Simulation summary

Within r2SCAN with HSE06's shift, melt-quenched amorphous 60.5SiO2-16.3B2O3-11.6BaO-11.6GeO2 (mol%) (remark: a learned potential made the glass) is found to have a computed E_Tauc of 6.35 eV and a real part of the refractive index at 633 nm of 1.523.
melt-quenched amorphous 88.3ZrO2-11.7Y2O3 (mol%) was studied in r2SCAN with HSE06's shift (remark: a learned potential made the glass), where its computed E_Tauc equals 5.17 eV and its real part of the refractive index at 633 nm equals 2.150.